First-principles data

- 3-layer stack of BN in Ab Bc Ab stacking, sites lettered from the bottom, anions in capitals, in an applied vertical field D/ε0, positive upward, atoms held fixed, steps are vacuum above minus below, without the applied field's own drop: rev-vdW-DF2 (remark: not checked against measurements) Δφ (D/ε0 = 2 V/nm) 1256.8 mV
- 2L α-In2Se3 (AcBbA/BcCaB, tetrahedral sides inward), sites lettered from the bottom, anions in capitals, in an applied vertical field D/ε0, positive upward, atoms held fixed, steps are vacuum above minus below, without the applied field's own drop: r2SCAN+rVV10 (remark: not checked against measurements) Δφ (D/ε0 = 2 V/nm) 3364.5 mV